crystal & space group & system & theory & remark & principal ¹⁸⁷Re hyperfine value (smallest in size) [MHz] & principal ¹⁸⁷Re hyperfine value (middle in size) [MHz] & principal ¹⁸⁷Re hyperfine value (largest in size) [MHz] & core-polarization part of the isotropic ¹⁸⁷Re hyperfine coupling [MHz] \\
\hline
diamond cubic elemental silicon & Fd-3m & Re on a lattice site, charge +1, spin 1, about Td symmetry, nucleus: Re with 4 Si at 2.41 Å, part of the defect and with the most spin & hybrid DFT (HSE06) & transition-metal guests' couplings missed their lab check; a mean over unlike nuclei or directions; the orbital term is left out, and may be large & 23.4 & 23.4 & 23.4 & -1335 \\